DFT results

Al4P2AsSb (space group P-42m), neutral Al vacancy, 32-atom cell, from the pure elements
functional: LAK
remark: doubtful: it includes the strain energy of another functional's geometry
formation energy: 4.0 eV

BiPd (space group P63/mmc), neutral vacancy on the Bi sublattice, Pd-rich case, periodic cell with 32 atoms
functional: PBE
remark: doubtful: it includes the strain energy of another functional's geometry
formation energy: 1.1 eV

cubic titanium hydride, (111) surface, t_film = 12.8 Å
functional: optB88-vdW
density of states within about 0.2 eV of the Fermi level: 0.718 states/eV per atom

Rb2MoAgCl6 (space group Fm-3m)
functional: PBEsol
largest spin moment on one atom: 2.386 μB